First-principles data

Compound & Symmetry & Case & Theory & Remark & Substitution energy E$_{sub}$ [eV] \\
\hline
As$_{2}$Se$_{3}$ (arsenic triselenide) & C2/m & tungsten dopant on an arsenic site (W$_\text{As}$) (3-fold site), substitution level 1/12 & HSE06 & doubtful: it includes the strain energy of another functional's geometry & 1.1 \\
Mg$_{3}$Nb$_{6}$O$_{11}$ & P$\bar{3}$m1 & lutetium dopant on a magnesium site (Lu$_\text{Mg}$) (6-fold site), substitution level 1/6 & r2SCAN+D3(BJ)-ATM & - & -0.5 \\
LaPt$_{4}$CuGa$_{2}$ & R$\bar{3}$m & zinc dopant on a gallium site (Zn$_\text{Ga}$), substitution level 1/8 & r2SCAN+SOC & - & 0.5 \\
Cs4AuHCl2 & P2/m & Te substituting for Cl (site 1 of 2), 1 in 8 & r2SCAN & - & 3.3 \\